Calculated properties

DFT (r2SCAN) run on tetragonal LaRhGa [P4/nmm] finished: average QTAIM charge of La = 1.30 e, average QTAIM charge of Rh = -0.91 e, average QTAIM charge of Ga = -0.39 e
DFT (r2SCAN) run on tetragonal MgPd4In3 [I4/mmm] finished: average QTAIM charge of Mg = 1.61 e, average QTAIM charge of Pd = -0.82 e, average QTAIM charge of In = 0.55 e
DFT (r2SCAN) run on Nb3AlB8 [P6/mmm] finished: average QTAIM charge of Nb = 1.38 e, average QTAIM charge of Al = 2.34 e, average QTAIM charge of B = -0.81 e
r2SCAN+U run on FeInF5 [Immm] finished: average QTAIM charge of Fe = 1.62 e, average QTAIM charge of In = 2.25 e, average QTAIM charge of F = -0.77 e
DFT (r2SCAN) run on monoclinic MgPd2Ag2 [C2/m] finished: average QTAIM charge of Mg = 1.60 e, average QTAIM charge of Pd = -0.59 e, average QTAIM charge of Ag = -0.21 e
DFT (r2SCAN) run on IrPd2Al2 [Cmmm] finished: average QTAIM charge of Ir = -2.37 e, average QTAIM charge of Pd = -0.99 e, average QTAIM charge of Al = 2.18 e
r2SCAN+rVV10 run on La3SnSb2 [Immm] finished: average QTAIM charge of La = 1.52 e, average QTAIM charge of Sn = -1.44 e, average QTAIM charge of Sb = -1.57 e
r2SCAN+rVV10 run on triclinic C20H18CdN2O10 [P-1] finished: average QTAIM charge of N = -1.38 e, average QTAIM charge of H = 0.28 e, average QTAIM charge of Cd = 1.41 e, average QTAIM charge of C = 0.44 e, average QTAIM charge of O = -1.25 e
DFT (r2SCAN) run on hexagonal Mg3Pd [P63/mmc] finished: average QTAIM charge of Mg = 1.41 e, average QTAIM charge of Pd = -4.23 e
DFT (r2SCAN) run on Sc3Hf2Zn3 [Immm] finished: average QTAIM charge of Sc = 1.42 e, average QTAIM charge of Hf = -0.05 e, average QTAIM charge of Zn = -1.38 e
DFT (r2SCAN) run on hexagonal Zr3NiPdAuAl3 [P-6] finished: average QTAIM charge of Zr = 1.61 e, average QTAIM charge of Ni = -2.98 e, average QTAIM charge of Pd = -2.58 e, average QTAIM charge of Au = -2.74 e, average QTAIM charge of Al = 1.16 e
DFT (r2SCAN) run on monoclinic LaTm3S6 [P21/m] finished: average QTAIM charge of La = 1.93 e, average QTAIM charge of Tm = 1.99 e, average QTAIM charge of S = -1.32 e